DFT results

With GGA-PBEsol, we obtain for MnNi$_{6}$Ga (space group P4/mmm) a N(E) within ~0.4 eV of E$_{F}$ of 1.076 states/eV per atom, a degree of spin polarisation around E$_{F}$ of 5.13 % and a largest on-site spin moment of 2.994 Bohr magnetons.
Calculations on ordered MoReS$_{2.5}$Te$_{0.5}$Se (space group Pm) with vdW-DF2 yield a N(E) within ~0.4 eV of E$_{F}$ of 0.450 states/eV per atom.